Simulation summary

Within r2SCAN+rVV10, hexagonal Be(10-10)/monoclinic ZrO2(11-1) (remark: this method failed a lab check: work of separation) is found to have a work of separation of 1.28 J/m².

F-43m GaAs(110) on P-4m2 AlGaAs2(100) [zincblende (110)] was studied in r2SCAN+rVV10, where its work of separation equals 1.86 J/m², its shortest distance across equals 2.45 Å and its interface dipole equals 0.05 eV.

Pm-3m LaZn(111) on R-3m KPrTe2(0001) was studied in r2SCAN+rVV10 with HSE06 band edges (remark: this method failed a lab check: a barrier's change between two metals on one substrate; 4f levels left out), where its electron barrier equals 0.20 eV and its hole barrier equals 1.40 eV.

Within r2SCAN+rVV10, Mo(110) on Ti-ended Ti2AlN(0001) (remark: this method failed its lab check) is found to have a work of separation of 5.82 J/m², a work of adhesion (at most twice the metal's surface energy) of 5.82 J/m² and a contact angle of 43 degrees.